| crystal | symmetry | system | method | result |
|---|---|---|---|---|
| Ir3Zn | I4/mmm, tetragonal | - | DFT-r2SCAN | mean density of states in a window of roughly ±0.4 eV centred on E_F 0.574 states/eV per atom |
| La3Pd2CuIn3(10-10) surface | P-62m, hexagonal | 19.7 Å film | DFT-PBEsol | surface energy 1.22 J m-2 |
| LaNi2Al3 | P6/mmm | Y substituting for La, 1 in 9 | DFT-r2SCAN | substitutional energy -0.34 eV |
| MgLa2(001) surface | Cmcm, orthorhombic | 8.6 Å film | DFT-r2SCAN | calculated energy band gap 0.00 eV |